GaBN2 (P-4m2, tetragonal), +1% uniaxial strain along [110] by PET-MAD-S 1.6+D3(BJ) (machine-learned potential) -> E(ε) − E(0) 0.820 meV atom⁻¹, axial stress under uniaxial loading (tensile positive) 3.230 GPa
AuAg2Pt3Mg6Ba3 (Fmm2, orthorhombic), -1.5% biaxial strain in the (010) plane by r²SCAN -> E(ε) − E(0) 2.987 meV atom⁻¹, avg. in-plane stress (+ = tension) -1.343 GPa
In5P3Sb2 (Imm2), +1.5% biaxial strain in the (001) plane by r²SCAN -> E(ε) − E(0) 3.037 meV atom⁻¹, avg. in-plane stress (+ = tension) 1.109 GPa
scandium silver sulfide (Sc5AgS8) (F-43m, cubic), +0.5% biaxial strain in the (111) plane by SevenNet-l3i5 (machine-learned potential) -> E(ε) − E(0) 0.359 meV atom⁻¹, avg. in-plane stress (+ = tension) 0.514 GPa
VSc2AsO8 (Amm2, orthorhombic), +2.25% biaxial strain in the (001) plane by PET-OMat-S (machine-learned potential) -> E(ε) − E(0) 6.800 meV atom⁻¹, avg. in-plane stress (+ = tension) 3.504 GPa
intermetallic Zr5TaRu8Ga2 (P2/m, monoclinic), +2.4% biaxial strain in the (100) plane, other dimensions held by SevenNet-l3i5 (machine-learned potential) -> E(ε) − E(0) 25.48 meV atom⁻¹, avg. in-plane stress (+ = tension) 9.727 GPa
In3GaSe4 (R3m), +2% biaxial strain in the (0001) plane, other dimensions held by rev-vdW-DF2 -> E(ε) − E(0) 5.550 meV atom⁻¹, avg. in-plane stress (+ = tension) 1.553 GPa
intermetallic AgZn5 (Cmmm, orthorhombic), +1.2% biaxial strain in the (001) plane by PBEsol (remark: doubtful) -> E(ε) − E(0) 1.167 meV atom⁻¹